At the DFT (r2SCAN) level, wz-CdSe (P6_3mc) with 2.78% Br substitution on the Se sublattice, 4.9×10²⁰ cm⁻³ (neutral dopants in a periodic supercell, lattice constants fixed at the undoped r2SCAN+rVV10 values, without SOC) (remark: not checked against measurements) shows a band velocity relative to the undoped band's (corrected for the array's band folding, at the Fermi surface) of 0.99, a spectral weight kept by the unfolded band (at the Fermi surface) of 98 %, a share of the band on Br (at the Fermi surface) of 1.3 % and a share of the band on the replaced atom before doping (at the Fermi surface) of 1.5 %.

At the TASK on r2SCAN geometries level, cubic SrTiO<sub>3</sub> (Pm-3m) doped with Zr on 12.5% of the Ti sites (2.1×10²¹ cm⁻³) (periodic neutral impurities, r2SCAN lattice of the undoped host, spin-orbit coupling neglected) (remark: not checked against measurements; forms that distort the whole host were lower) shows a band velocity relative to the undoped band's (corrected for the array's band folding, conduction band, at the level that one electron per dopant would reach) of 0.98, a spectral weight kept by the unfolded band (conduction band, at the level that one electron per dopant would reach) of 95 %, a share of the band on Zr (conduction band, at the level that one electron per dopant would reach) of 4.1 % and a share of the band on the replaced atom before doping (conduction band, at the level that one electron per dopant would reach) of 12 %.

According to DFT (r2SCAN), cubic SrTiO<sub>3</sub> (Pm-3m) doped with F on 4.17% of the O sites (2.1×10²¹ cm⁻³) (periodic neutral impurities, r2SCAN lattice of the undoped host, spin-orbit coupling neglected) (remark: not checked against measurements; forms that distort the whole host were lower) has a band velocity relative to the undoped band's (corrected for the array's band folding, at the Fermi surface) of 0.90, a spectral weight kept by the unfolded band (at the Fermi surface) of 97 %, a share of the band on F (at the Fermi surface) of 0.1 % and a share of the band on the replaced atom before doping (at the Fermi surface) of 0.1 %.

At the r2SCAN on r2SCAN+rVV10 geometries level, 2H-MoSe2 (P63/mmc) with V on 4.17% of the Mo sites (6.7×10²⁰ cm⁻³) (bulk layered crystal, periodic array of neutral dopants, at the undoped r2SCAN+rVV10 lattice, no spin-orbit coupling) (remark: not checked against measurements) shows a band velocity relative to the undoped band's (corrected for the array's band folding, at the Fermi surface) of 0.91, a spectral weight kept by the unfolded band (at the Fermi surface) of 76 %, a share of the band on V (at the Fermi surface) of 12 % and a share of the band on the replaced atom before doping (at the Fermi surface) of 3.2 %.

At the HSE06 on r2SCAN geometries level, MgZnO<sub>2</sub>:Ga (space group Pmc2₁) with Ga substituting 6.25% of Zn, [Ga_Zn] = 1.3×10²¹ cm⁻³ (ordered alloy, neutral dopants in a periodic supercell, undoped r2SCAN lattice parameters, without SOC) (remark: not checked against measurements) shows a band velocity relative to the undoped band's (corrected for the array's band folding, at the Fermi surface) of 1.03, a spectral weight kept by the unfolded band (at the Fermi surface) of 98 %, a share of the band on Ga (at the Fermi surface) of 3.7 % and a share of the band on the replaced atom before doping (at the Fermi surface) of 1.9 %.

According to TASK on r2SCAN geometries, cubic SrTiO3 (Pm-3m) with Hf on 6.25% of the Ti sites (1.0×10²¹ cm⁻³) (periodic array of neutral dopants, at the undoped r2SCAN lattice, no spin-orbit coupling) (remark: not checked against measurements; forms that distort the whole host were lower) has a band velocity relative to the undoped band's (corrected for the array's band folding, conduction band, at the level that one electron per dopant would reach) of 1, a spectral weight kept by the unfolded band (conduction band, at the level that one electron per dopant would reach) of 76 %, a share of the band on Hf (conduction band, at the level that one electron per dopant would reach) of 1.0 % and a share of the band on the replaced atom before doping (conduction band, at the level that one electron per dopant would reach) of 6.1 %.

According to TASK on r2SCAN geometries, BP (F-43m) with C on 3.12% of the P sites (1.3×10²¹ cm⁻³) (periodic array of neutral dopants, at the undoped r2SCAN lattice, no spin-orbit coupling) (remark: not checked against measurements) has a band velocity relative to the undoped band's (corrected for the array's band folding, at the Fermi surface) of 0.99, a spectral weight kept by the unfolded band (at the Fermi surface) of 98 %, a share of the band on C (at the Fermi surface) of 2.3 % and a share of the band on the replaced atom before doping (at the Fermi surface) of 1.8 %.

According to LAK on r2SCAN geometries, GaN (P63mc) with Hg on 2.78% of the Ga sites (1.2×10²¹ cm⁻³) (periodic array of neutral dopants, at the undoped r2SCAN lattice, no spin-orbit coupling) (remark: not checked against measurements; its carriers are neither clearly free nor bound) has a band velocity relative to the undoped band's (corrected for the array's band folding, valence band, at the level that one hole per dopant would reach) of 0.89, a spectral weight kept by the unfolded band (valence band, at the level that one hole per dopant would reach) of 58 %, a share of the band on Hg (valence band, at the level that one hole per dopant would reach) of 5.3 % and a share of the band on the replaced atom before doping (valence band, at the level that one hole per dopant would reach) of 0.7 %.

According to TASK on r2SCAN geometries, Bi-substituted In<sub>2</sub>O<sub>3</sub> (Ia-3, 1.56% of In atoms replaced, dopant density 4.8×10²⁰ cm⁻³) (periodic supercell, dopant charge state q = 0, site next to 6 O, undoped r2SCAN cell parameters, site point group -3, SOC not included) (remark: not checked against measurements; another form is close in energy, and other methods may prefer it) has a band velocity relative to the undoped band's (corrected for the array's band folding, conduction band, at the level that one electron per dopant would reach) of 0.96, a spectral weight kept by the unfolded band (conduction band, at the level that one electron per dopant would reach) of 92 %, a share of the band on Bi (conduction band, at the level that one electron per dopant would reach) of 0.9 % and a share of the band on the replaced atom before doping (conduction band, at the level that one electron per dopant would reach) of 0.9 %.

According to r2SCAN on r2SCAN+rVV10 geometries, Os-substituted 2H-WSe<sub>2</sub> (P63/mmc, 4.17% of W replaced, N_Os = 6.7×10²⁰ cm⁻³) (bulk, supercell with neutral dopants, fixed undoped r2SCAN+rVV10 lattice, Wyckoff site symmetry mm2, spin-orbit coupling omitted) (remark: not checked against measurements) has a band velocity relative to the undoped band's (corrected for the array's band folding, conduction band, at the level that one electron per dopant would reach) of 1.01, a spectral weight kept by the unfolded band (conduction band, at the level that one electron per dopant would reach) of 71 %, a share of the band on Os (conduction band, at the level that one electron per dopant would reach) of 6.8 % and a share of the band on the replaced atom before doping (conduction band, at the level that one electron per dopant would reach) of 3.2 %.

At the HSE06 on r2SCAN geometries level, bulk BAs (F-43m) in which Si substitutes for 3.12% of the B (N_Si = 1.1×10²¹ cm⁻³) (periodic neutral impurities, r2SCAN lattice of the undoped host, spin-orbit coupling neglected) (remark: not checked against measurements) shows a band velocity relative to the undoped band's (corrected for the array's band folding, at the Fermi surface) of 0.99, a spectral weight kept by the unfolded band (at the Fermi surface) of 94 %, a share of the band on Si (at the Fermi surface) of 5.1 % and a share of the band on the replaced atom before doping (at the Fermi surface) of 1.4 %.

According to DFT (r2SCAN), SiC (polytype 3C, space group F-43m, dopant Ti, Si-site dopant occupancy 3.12%, concentration 1.5×10²¹ cm⁻³) (periodic neutral impurities, r2SCAN lattice of the undoped host, spin-orbit coupling neglected) (remark: not checked against measurements) has a band velocity relative to the undoped band's (corrected for the array's band folding, conduction band, at the level that one electron per dopant would reach) of 0.89, a spectral weight kept by the unfolded band (conduction band, at the level that one electron per dopant would reach) of 86 %, a share of the band on Ti (conduction band, at the level that one electron per dopant would reach) of 16 % and a share of the band on the replaced atom before doping (conduction band, at the level that one electron per dopant would reach) of 2.3 %.

At the HSE06 on r2SCAN geometries level, ZnO (P63mc) with Pb on 6.25% of the Zn sites (2.6×10²¹ cm⁻³) (periodic array of neutral dopants, at the undoped r2SCAN lattice, no spin-orbit coupling) (remark: not checked against measurements) shows a band velocity relative to the undoped band's (corrected for the array's band folding, conduction band, at the level that one electron per dopant would reach) of 0.85, a spectral weight kept by the unfolded band (conduction band, at the level that one electron per dopant would reach) of 59 %, a share of the band on Pb (conduction band, at the level that one electron per dopant would reach) of 11 % and a share of the band on the replaced atom before doping (conduction band, at the level that one electron per dopant would reach) of 2.7 %.

According to HSE06 on r2SCAN geometries, InN (P63mc) with S on 6.25% of the N sites (2.0×10²¹ cm⁻³) (periodic array of neutral dopants, at the undoped r2SCAN lattice, no spin-orbit coupling) (remark: not checked against measurements) has a band velocity relative to the undoped band's (corrected for the array's band folding, at the Fermi surface) of 1.01, a spectral weight kept by the unfolded band (at the Fermi surface) of 93 %, a share of the band on S (at the Fermi surface) of 1.8 % and a share of the band on the replaced atom before doping (at the Fermi surface) of 3.8 %.

At the HSE06 on r2SCAN geometries level, β-Ga2O3 (C2/m) with Bi on 8.33% of the Ga sites (3.2×10²¹ cm⁻³) (periodic array of neutral dopants, site beside 6 O, at the undoped r2SCAN lattice, no spin-orbit coupling) (remark: not checked against measurements) shows a band velocity relative to the undoped band's (corrected for the array's band folding, conduction band, at the level that one electron per dopant would reach) of 0.83, a spectral weight kept by the unfolded band (conduction band, at the level that one electron per dopant would reach) of 65 %, a share of the band on Bi (conduction band, at the level that one electron per dopant would reach) of 9.7 % and a share of the band on the replaced atom before doping (conduction band, at the level that one electron per dopant would reach) of 4.1 %.

According to HSE06 on r2SCAN geometries, crystalline InGaZnO<sub>4</sub> (R3m) at a substitutional S doping level of 1.4×10²¹/cm³ (O-site fraction 2.78%) (layered crystal, Ga and Zn never sharing a layer, neutral dopant supercell, m site bonded to 1 Ga and 3 Zn, cell not relaxed after doping (undoped r2SCAN lattice), no spin-orbit) (remark: not checked against measurements; another form is close in energy, and other methods may prefer it) has a band velocity relative to the undoped band's (corrected for the array's band folding, conduction band, at the level that one electron per dopant would reach) of 1, a spectral weight kept by the unfolded band (conduction band, at the level that one electron per dopant would reach) of 97 %, a share of the band on S (conduction band, at the level that one electron per dopant would reach) of 1.5 % and a share of the band on the replaced atom before doping (conduction band, at the level that one electron per dopant would reach) of 1.2 %.

At the HSE06 on r2SCAN geometries level, S-doped AlP (F-43m, 7.6×10²⁰ cm⁻³, 3.12% of P sites substituted) (periodic neutral impurities, r2SCAN lattice of the undoped host, spin-orbit coupling neglected) (remark: not checked against measurements) shows a band velocity relative to the undoped band's (corrected for the array's band folding, at the Fermi surface) of 1.01, a spectral weight kept by the unfolded band (at the Fermi surface) of 92 %, a share of the band on S (at the Fermi surface) of 3.1 % and a share of the band on the replaced atom before doping (at the Fermi surface) of 1.4 %.

According to HSE06 on r2SCAN geometries, bulk BAs (F-43m) in which Se substitutes for 3.12% of the As (N_Se = 1.1×10²¹ cm⁻³) (periodic neutral impurities, r2SCAN lattice of the undoped host, spin-orbit coupling neglected) (remark: not checked against measurements) has a band velocity relative to the undoped band's (corrected for the array's band folding, at the Fermi surface) of 0.96, a spectral weight kept by the unfolded band (at the Fermi surface) of 85 %, a share of the band on Se (at the Fermi surface) of 7.2 % and a share of the band on the replaced atom before doping (at the Fermi surface) of 1.7 %.

At the HSE06 on r2SCAN geometries level, SiC (polytype 3C, space group F-43m, dopant Tl, C-site dopant occupancy 3.12%, concentration 1.5×10²¹ cm⁻³) (periodic neutral impurities, r2SCAN lattice of the undoped host, spin-orbit coupling neglected) (remark: not checked against measurements) shows a band velocity relative to the undoped band's (corrected for the array's band folding, valence band, at the level that one hole per dopant would reach) of 0.94, a spectral weight kept by the unfolded band (valence band, at the level that one hole per dopant would reach) of 69 %, a share of the band on Tl (valence band, at the level that one hole per dopant would reach) of 0.8 % and a share of the band on the replaced atom before doping (valence band, at the level that one hole per dopant would reach) of 2.3 %.

At the LAK on r2SCAN geometries level, crystalline InGaZnO<sub>4</sub> (R3m) at a substitutional Pb doping level of 1.4×10²¹/cm³ (Zn-site fraction 11.1%) (Ga/Zn layer-ordered crystal, periodic neutral dopants, pristine r2SCAN cell, no SOC) (remark: not checked against measurements) shows a band velocity relative to the undoped band's (corrected for the array's band folding, conduction band, at the level that one electron per dopant would reach) of 0.91, a spectral weight kept by the unfolded band (conduction band, at the level that one electron per dopant would reach) of 83 %, a share of the band on Pb (conduction band, at the level that one electron per dopant would reach) of 2.9 % and a share of the band on the replaced atom before doping (conduction band, at the level that one electron per dopant would reach) of 0.9 %.

According to TASK on r2SCAN geometries, InSb (F-43m) with Ca on 3.12% of the In sites (4.5×10²⁰ cm⁻³) (periodic array of neutral dopants, at the undoped r2SCAN+rVV10 lattice, no spin-orbit coupling) (remark: not checked against measurements) has a band velocity relative to the undoped band's (corrected for the array's band folding, at the Fermi surface) of 0.87, a spectral weight kept by the unfolded band (at the Fermi surface) of 91 %, a share of the band on Ca (at the Fermi surface) of 1.5 % and a share of the band on the replaced atom before doping (at the Fermi surface) of 0.6 %.

At the LAK on r2SCAN geometries level, P-4m2 Si<sub>3</sub>Ge with 3.8×10²⁰ Tl atoms/cm³ occupying 1.04% of the Si positions (ordered alloy host, neutral dopants in a periodic supercell, site with 2 Si and 2 Ge neighbors, lattice fixed at undoped r2SCAN values, C<sub>2v</sub> site, without spin-orbit coupling) (remark: not checked against measurements; another form is close in energy, and other methods may prefer it; its carriers are neither clearly free nor bound) shows a band velocity relative to the undoped band's (corrected for the array's band folding, valence band, at the level that one hole per dopant would reach) of 0.85, a spectral weight kept by the unfolded band (valence band, at the level that one hole per dopant would reach) of 56 %, a share of the band on Tl (valence band, at the level that one hole per dopant would reach) of 11 % and a share of the band on the replaced atom before doping (valence band, at the level that one hole per dopant would reach) of 0.7 %.

According to TASK on r2SCAN geometries, P6_3mc AlN with a substitutional Ge_Al concentration of 6.7×10²⁰ cm⁻³ (1.39% of Al sites) (periodic neutral impurities, r2SCAN lattice of the undoped host, spin-orbit coupling neglected) (remark: not checked against measurements) has a band velocity relative to the undoped band's (corrected for the array's band folding, conduction band, at the level that one electron per dopant would reach) of 0.89, a spectral weight kept by the unfolded band (conduction band, at the level that one electron per dopant would reach) of 79 %, a share of the band on Ge (conduction band, at the level that one electron per dopant would reach) of 6.1 % and a share of the band on the replaced atom before doping (conduction band, at the level that one electron per dopant would reach) of 0.6 %.

According to TASK on r2SCAN geometries, Ge-doped AlAs (F-43m, 3.4×10²⁰ cm⁻³, 1.56% of As sites substituted) (periodic neutral impurities, r2SCAN lattice of the undoped host, spin-orbit coupling neglected) (remark: not checked against measurements; its carriers are neither clearly free nor bound) has a band velocity relative to the undoped band's (corrected for the array's band folding, valence band, at the level that one hole per dopant would reach) of 0.79, a spectral weight kept by the unfolded band (valence band, at the level that one hole per dopant would reach) of 55 %, a share of the band on Ge (valence band, at the level that one hole per dopant would reach) of 19 % and a share of the band on the replaced atom before doping (valence band, at the level that one hole per dopant would reach) of 1.3 %.